compound & system & functional & remark & O-La separation at the saddle point (bond formed in the reaction) [Å] & H-F separation at the saddle point (bond formed in the reaction) [Å] & interatomic H-O distance in the activated complex (bond cleaved by the reaction) [Å] & ω$_{imag}$ at the TS, lower bound on its absolute value [cm^-1] \\
\hline
LaF$_{3}$(0001) slab & ligand transfer F* + HCOOH → HCOO* + HF, which hands HCOO to a top La atom (originally bonded to 9 F), 1.33 nm² supercell & r2SCAN+rVV10 & the saddle may be that of another motion & 2.72 & 1.00 & 1.46 & 45 \\